Calculated properties

Compound & Space group & System & Method & Electron affinity (EA) [eV] & expt. \\
\hline
monoclinic AgF$_{4}$Li(001) & P2$_{1}$/c, #14 & d$_{slab}$ = 4.0 Å & HSE06@PBE & 6.21 & - \\
rock-salt NSc(110) & Fm$\bar{3}$m, #225 & d$_{slab}$ = 9.6 Å & GGA-PBE & 2.91 & - \\
rhombohedral AgClLi$_{3}$P(11$\bar{2}$0) & R3m, #160 & d$_{slab}$ = 14.2 Å & WC & 2.82 & - \\
rhombohedral ClO$_{3}$Rb(11$\bar{2}$0) & R3m, #160 & d$_{slab}$ = 9.1 Å & HSE06@PBE & 0.86 & - \\
orthorhombic GeO$_{4}$Ti(100) & Cmmm, #65 & d$_{slab}$ = 16.2 Å & GGA-PBE & 6.29 & - \\
monoclinic BiBrI$_{2}$Sb$_{2}$(100) & P2$_{1}$, #4 & d$_{slab}$ = 8.7 Å & HSE06@PBE & 3.99 & - \\
chalcopyrite CuGaSe2 & I-42d & (110) surface, 8.0 Å film & GGA-PBE & 4.15 & CuGaSe2 (I-42d): electron affinity = 4 eV \\
rhombohedral ordered Sn$_{0.5}$Ge$_{0.25}$Si$_{0.25}$(11$\bar{2}$0) & R3m, #160 & 8.5 Å slab, dangling bonds saturated with H & GGA-PBEsol & 3.83 & - \\